Calculated properties

Formula & Theory & Remark & Mass density (ρ) [g/cm3] & Modulus of elasticity [GPa] & Average number of nearest neighbors per cation & Mean bond distance [angstrom] & Formation energy [eV/atom] \\
\hline
amorphous Ti-Ge-O (cation ratio Ti:Ge = 89:11) & r2SCAN+rVV10 & a learned potential made the glass & 3.952 & 107 & 5.43 & 1.924 & -3.11 \\